Simulation summary

Q: What does HSE06+D3(BJ) give for Zr substituting for Bi (ZrBi) (site 1 of 3) in Sc$_2$Bi$_3$SbTe$_9$ [Cm] (16.7% Zr) (remark: doubtful)?
A: The calculated largest eigenvalue gap in the neighborhood of the Fermi level is 0.760 eV.

Q: What does GGA-PBEsol give for Fe13Ir3 [P4/mmm]?
A: The formation energy is 0.01 eV atom⁻¹.

Q: What does r2SCAN meta-GGA give for neutral interstitial S (S$_{i}$) in InGaS$_2$ [I4/mcm] (32-atom cell)?
A: The maximum displacement of a host atom from its unrelaxed position is 0.991 Å.

Q: What does rVV10 give for neutral interstitial B (B$_{i}$) in rhombohedral boron nitride (50-atom cell, B-rich)?
A: The formation energy is 6.55 eV.

Task: estimate the HISS result for O substituting for Cl in Cs2NaIrCl6 [P-3m1] (1 in 18).
Answer: calculated largest eigenvalue gap in the neighborhood of the Fermi level 3.193 eV, calculated gap between the highest occupied and lowest unoccupied levels 3.193 eV, total magnetic moment per cell 1 μB and largest local magnetic moment (spin contribution) 0.615 μB

Task: estimate the GGA-PBEsol result for Ru$_4$Rh$_3$Ni [P$\bar{6}$m2].
Answer: compression modulus 307 GPa

Q: What does MVS give for a neutral Cs-on-K antisite defect (CsK) in CsK$_2$Br$_3$ [P$\bar{3}$m1] (24-atom cell)?
A: The calculated largest eigenvalue gap in the neighborhood of the Fermi level is 5.645 eV and the calculated gap between the highest occupied and lowest unoccupied levels is 5.645 eV.

Q: What does HSE06 hybrid DFT give for Ta substituting for Ca (TaCa) in Ca$_6$YSe$_8$ [I4/mmm] (1 in 12)?
A: The substitutional energy is 1.54 eV.

Task: estimate the PBEsol+SOC result for a (1 1 0) slab of M-type gadolinium tantalate [C2/c] (4.8 Å film).
Answer: surface energy per unit area 1.06 J/m²

Task: estimate the GGA-PBEsol result for CsNiC$_2$N$_2$Br [I4/mmm].
Answer: hole effective mass (harmonic mean over directions) 0.994 m₀, Voigt–Reuss–Hill shear modulus 16.34 GPa, VRH-averaged elastic modulus E 42.98 GPa, elastic constant C$_{11}$ 113.4 GPa, elastic constant C$_{12}$ 78.17 GPa and elastic constant C$_{13}$ 8.03 GPa

Task: estimate the vdW-DF2 result for Mn$_2$CoNi$_{12}$ [C2/m].
Answer: formation energy 0.01 eV atom⁻¹

Q: What does HSE06 hybrid DFT give for a (1 0 0) slab of MgCdZnTe$_3$ [Imm2] (8.9 Å film)?
A: The valence band maximum below the vacuum level is 5.92 eV.

Q: What does r2SCAN meta-GGA give for CeIrSb [Pnma]?
A: The volume per atom is 22.0 Å³/atom.

Q: What does GGA-PBEsol give for Ga$_2$Al$_2$PAs$_3$ [Pmm2]?
A: The hole effective mass (harmonic mean over directions) is 0.195 m₀, the Voigt–Reuss–Hill shear modulus is 42.99 GPa, the VRH-averaged elastic modulus E is 108.1 GPa, the Poisson's ratio (Voigt–Reuss–Hill average) is 0.257, the H$_V$ (empirical estimate) is 6.492 GPa and the aggregate compressional wave velocity V$_P$ is 5.591 km/s.

Task: estimate the DFT-LDA result for a neutral Se-on-S antisite (site 2 of 5) in a sheet of Hf2SnS5Se (27-atom cell, from the pure elements) (remark: doubtful: it includes the strain energy of another functional's geometry).
Answer: formation energy 0.31 eV

Q: What does r2SCAN meta-GGA give for a neutral Hf vacancy (site 2 of 2) in MgHf3Pd12 [P4/mmm] (32-atom cell, from the pure elements)?
A: The formation energy is 5.32 eV.

Q: What does HSE03 give for a (010) film of TiRh2 (about 12 Å thick, with Ta for the outermost Ti)?
A: The work function is 4.89 eV.

Q: What does HSE06 hybrid DFT give for a neutral H interstitial in BaSrZn2 [P4/mmm] (32-atom cell)?
A: The density of states within about 0.4 eV of the Fermi energy is 0.631 states/eV per atom.

Q: What does HSE06 hybrid DFT give for the (001) surface of Ru4Ir4Ni [I4/mmm] (5.6 Å film)?
A: The work function is 5.14 eV.

Task: estimate the GGA-PBEsol result for YSc2Pd4In [R-3m].
Answer: density of states within about 0.2 eV of the Fermi energy 0.551 states/eV per atom, Voigt–Reuss–Hill shear modulus 34.09 GPa, VRH-averaged elastic modulus E 93.42 GPa, elastic constant C$_{11}$ 173.9 GPa, elastic constant C$_{12}$ 100.1 GPa and elastic constant C$_{13}$ 90.43 GPa

Q: What does r2SCAN meta-GGA give for Nb substituting for V in HfVF6 [Fm-3m] (1 in 4)?
A: The lattice parameter a is 8.202 Å, the average distance from the dopant site to its 6 nearest neighbors is 2.129 Å and the lattice volume change on a per-atom basis is 2.903 %.

Q: What does rVV10 give for neutral interstitial Se (Se$_{i}$) in Pt$_2$SSe$_2$Te [Pm] (24-atom cell)?
A: The density of states within about 0.4 eV of the Fermi energy is 0.324 states/eV per atom.

Q: What does PBEsol+DMFT give for Zn substituting for W (ZnW) in chi-WCo$_3$ (25% Zn)?
A: The largest long-lived d-shell local moment in the paramagnetic state is 0.402 μB and the maximum short-time (τ = 0) d-shell moment is 1.478 μB.

Task: estimate the r2SCAN meta-GGA result for a neutral interstitial B atom (B$_{i}$) in Ru$_2$Co$_3$Ni [Pm] (36-atom cell, from the pure elements).
Answer: formation energy 0.63 eV